* Cu [Fm$\bar{3}$m, cubic], cleavage along a (111) plane decorated with N interstitials, 4.52 N atoms/nm² (1 per 4 primitive surface cells), charge-neutral supercell, cleaved between atomic layers 2.06 Å apart: r2SCAN (remark: not checked against measurements) change in relaxed cleavage energy per nitrogen atom (energy of segregation from the crystal to the cleaved surface, negative means embrittlement) -0.70 eV, relative change in relaxed W$_{sep}$ vs. the pure crystal -16.1 %, relaxed cleavage energy (sum over both faces) 2.64 J/m²
* Si [Fd$\bar{3}$m, cubic], (111) cleavage through a layer of substitutional N on Si sites, 1.95 N atoms/nm² (1 per 4 primitive surface cells), charge-neutral supercell, cleaved between atomic layers 2.36 Å apart: r2SCAN (remark: not checked against measurements; may depend on the slab's thickness; less certain, as the guest may lift the face's reconstruction) change in relaxed cleavage energy per nitrogen atom (energy of segregation from the crystal to the cleaved surface, negative means embrittlement) -1.41 eV, relative change in relaxed W$_{sep}$ vs. the pure crystal -14.6 %, relaxed cleavage energy (sum over both faces) 2.59 J/m²